First-principles data

formula; case; method; remark; result
chlorinated α-Al2O3 (0001) surface with 5.1 terminal Cl and 5.1 bridging OH groups per square nanometre; reaction O-H* + Ta(NMe2)5 → O-Ta(NMe2)4* + HNMe2 (first ligand exchange), surface supercell of 1.37 nm²; RPBE//r2SCAN+rVV10; "r2SCAN+rVV10 missed its lab check on barriers; a higher saddle may lie on the way"; "transition-state energy relative to an intermediate 6.35 eV; ETS relative to separated reactants 4.81 eV; reverse reaction barrier measured from an intermediate 4.39 eV"
In(OH)F(H2O)–NHIn(OH)2(H2O) in an aqueous environment; bond at the dash intact, prior to any attack; B3LYP-D4/C-PCM; -; distance between the central In and the leaving N 2.165 Å
Re adatom on free-standing O-doped 1H-MoSe2 monolayer (one upper-face Se replaced by O); adatom arriving from the upper side, at its relaxed position, 81-atom periodic layer; r2SCAN+rVV10; -; "energy of the highest occupied state referenced to the atom-side vacuum level -4.96 eV; E_LUMO − E_vac (atom side) -4.27 eV"
oxygen vacancy near the Al2O3/In0.5Ga0.5As(110) interface; 4.2 Å into the amorphous Al2O3 from interface 2, the lower (110) face of In0.5Ga0.5As against Al2O3, at a site bonded to 3 Al; r2SCAN; "one site in one model; one charge is only metastable; includes a wider rearrangement of the stack; a lower structure may be missing; the same calculation in HSE06 missed its lab check"; "+2/+1 CTL relative to the In0.5Ga0.5As VBM 0.66 eV; +2/0 CTL relative to the In0.5Ga0.5As VBM 0.48 eV"
GaN(10-10), with one NH2 on each top Ga and one H on each top N; band of the N-H stretch of weakly hydrogen-bonded NH bonded to three Ga (one mode per cell) at the reacting site before the step N-H* + HfCl4 → N-HfCl3* + HCl, 1.0 nm² cell; rev-vdW-DF2; not checked against measurements; infrared band strength per cell for out-of-plane polarisation 9.6 km/mol
(001)-oriented polar orthorhombic Hf0.5Zr0.5O2 (space group Pca2_1) between short-circuited titanium-terminated TiN(111) electrodes; ordered-alloy film 8 cation planes thick, rock-salt TiN strained to match it, abrupt single-domain model, polarization from the cubic fluorite reference, top interface with Ru taking the metal sites of the electrode's first plane, P pointing away from the top interface; r2SCAN+rVV10; "not checked against measurements; the film became distorted at an interface"; film-center-to-bulk ratio of out-of-plane polarization 82 %
gas-phase dissociation BMe2(NC4H8) → BMe2 + NC4H8; ligand: pyrrolidino; ωB97M-V//ωB97X-D3(BJ); not checked against measurements; bond dissociation energy at 0 K 5.36 eV
Si-Si scission by HF2⁻(aq) (Si model cluster: SiH(SiH3)2-SiH3); 4 additional explicit water molecules, 1 M etchant, associative pathway, not the lowest path found; ωB97M-V/C-PCM//B3LYP-D4; "this method missed its lab check; rough, as a constrained structure stands in for a saddle"; effective activation Gibbs energy at 25 °C (maximum rise above the lowest preceding minimum, reactants included) 119.0 kJ mol⁻¹